1. orthorhombic Mo4TaNb (space group #65), +4.5% [100]/[001] shear strain: r2SCAN+rVV10 calculated Eg 0.00 eV